With PW91, we obtain for body-centered tetragonal indium (biaxial ε_∥ = +3.6%, (001) plane) a N(E) within ~0.2 eV of E_F of 0.505 states/eV per atom and a mean carrier speed at the Fermi energy of 13.61 10⁵ m/s.
With PBEsol, we obtain for B2 YAu a N(E) within ~0.2 eV of E_F of 0.607 states/eV per atom, a mean carrier speed at the Fermi energy of 6.101 10⁵ m/s and a melting point of 1812 K. In the lab, YAu (Pm-3m) shows a melting point of 1873 K (B2).
Calculations on HfZrSe4 (space group R-3m) (at 6 GPa) with LDA yield a N(E) within ~0.2 eV of E_F of 0.365 states/eV per atom.
Calculations on beta-V2N (space group P-31m) with PBE yield a N(E) within ~0.2 eV of E_F of 0.562 states/eV per atom.
With PBE, we obtain for tetragonal Sn3Ge2 (space group P4/mbm, no. 127) (remark: doubtful) a N(E) within ~0.2 eV of E_F of 0.520 states/eV per atom.
Calculations on Hf2Ti3N5 (space group R-3m) (+0.8% uniaxial strain along [0001]) with PBE yield a N(E) within ~0.2 eV of E_F of 0.376 states/eV per atom.
Calculations on cubic Na2InGa (space group F-43m, no. 216) with PBE yield a N(E) within ~0.2 eV of E_F of 0.260 states/eV per atom, a mean carrier speed at the Fermi energy of 7.210 10⁵ m/s, a Hill-averaged shear modulus G_H of 9.47 GPa, a Hill Young's modulus E_H of 24.95 GPa, an elastic constant C11 of 29.95 GPa and an elastic constant C12 of 19.16 GPa.
Calculations on rhombohedral Ta2WN3 (space group R32, no. 155) with PBEsol yield a N(E) within ~0.2 eV of E_F of 0.343 states/eV per atom.
With PBE+D3(BJ), we obtain for ZrVS4 (space group P-3m1) (remark: doubtful) a N(E) within ~0.2 eV of E_F of 0.284 states/eV per atom and a spin polarization ratio near the Fermi energy of 78.61 %.
With PBEsol, we obtain for orthorhombic iron ditelluride (uniaxially strained by +1% along [010]) a N(E) within ~0.2 eV of E_F of 0.115 states/eV per atom, an elastic strain energy of 1.415 meV atom⁻¹ and a tension-positive uniaxial stress of 2.311 GPa.
With PBE, we obtain for orthorhombic Cu2Pt (space group Immm, no. 71) a N(E) within ~0.2 eV of E_F of 0.397 states/eV per atom and a mean carrier speed at the Fermi energy of 6.690 10⁵ m/s.
With LAK, we obtain for hexagonal WReSe4 (space group P-6m2, no. 187) a N(E) within ~0.2 eV of E_F of 0.538 states/eV per atom.
Calculations on monoclinic Mo3Fe3SnGe (space group Pm, no. 6) with PBEsol yield a N(E) within ~0.2 eV of E_F of 0.682 states/eV per atom, a spin polarization ratio near the Fermi energy of -12.58 % and a highest spin magnetic moment among all atomic sites of 2.257 μ_B.
With LDA, we obtain for orthorhombic CoAl2 (space group Cmmm, no. 65) a N(E) within ~0.2 eV of E_F of 0.417 states/eV per atom.
Calculations on RuNi3CuAl5 (space group P4mm) (+3.6% shear strain between [100] and [001]) with rSCAN yield a N(E) within ~0.2 eV of E_F of 0.303 states/eV per atom.
With PBEsol, we obtain for ScWC2 (space group P63/mmc) a N(E) within ~0.2 eV of E_F of 0.667 states/eV per atom.